short-circuited Pt(111)/wurtzite AlN(0001)/Pt(111) capacitor, 8 cation planes thick, fcc Pt strained to fit the film, single domain, with 1/3 O added for each outermost cation at its top interface, polarized toward the top interface / r2SCAN+rVV10 (remark: not checked against measurements; an electrode reconstructed; an interface reacted; an electrode reconstructed in the reference capacitor; includes any change in the interface's reconstruction) / excess-oxygen formation energy at the initially stoichiometric interface (uncorrected, chemical potential set by O₂ at 0 K) -1.69 eV per O added
polar Pca2_1 HfO₂(001) slab between the (110) faces of two tungsten electrodes shorted together, 8 cation planes thick, bcc W strained to fit the film, abrupt single-domain model, polarization counted from cubic fluorite, with 1 O added for each outermost cation at its top interface, polarized toward the top interface / r2SCAN+rVV10 (remark: not checked against measurements; includes any change in the interface's reconstruction) / excess-oxygen formation energy at the initially stoichiometric interface (uncorrected, chemical potential set by O₂ at 0 K) -4.13 eV per O added
Pca2_1 Hf₀.₅Zr₀.₅O₂(001) ferroelectric capacitor with Si-terminated CoSi₂(001) electrodes under short-circuit boundary conditions, 8 cation planes thick, ordered alloy, fluorite-type CoSi2 strained to fit the film, abrupt single-domain model, polarization counted from cubic fluorite, with 1/2 O added for each outermost cation at its top interface, polarized toward the top interface / PBEsol on r2SCAN+rVV10 geometries (remark: not checked against measurements; the electrode is strained by up to 5.1%; includes any change in the interface's reconstruction) / excess-oxygen formation energy at the initially stoichiometric interface (uncorrected, chemical potential set by O₂ at 0 K) -3.74 eV per O added